Calculated properties

Formula  Space group  Functional  Maximum spin magnetic moment on a single atom [μB]
KBaVF₆  P3m1  r2SCAN meta-GGA  1.633